GW (G0W0@PBE) run on cubic HfO2 (space group Fm-3m), at 3 GPa finished: calculated energy band gap = 5.12 eV [measured: HfO2 (monoclinic, P21/c) at ambient pressure: band gap 5.7 eV]
PET-OMat-S (machine-learned potential) run on C1 Si1 Sn1 Ta1 (space group Pmm2) finished: ΔE_f = 0.53 eV atom⁻¹
LDA run on HfTiV2O8 (space group Imm2) finished: lattice constant a = 6.424 Å, lattice parameter b = 6.497 Å, unit cell dimension c = 5.893 Å, crystal density = 6.160 g cm⁻³, average nearest-neighbor distance = 1.880 Å
PET-OMat-S (machine-learned potential) run on Al13 Os4 (space group C2/m), under uniaxial strain of +0.75% in the [100] direction finished: strain energy E_s = 0.521 meV/atom, axial stress under uniaxial loading (tensile positive) = 1.413 GPa